DFT results

We ran r2SCAN on Si in the Mo Σ17 (530)[001] symmetric tilt GB (bcc) (solute coverage of one atom per 0.87 nm²) (remark: not checked against measurements) and found that its free-surface segregation energy from a substitutional site in bulk Mo (negative if bound) (solute at its most stable site on either fracture surface) is -1.76 eV.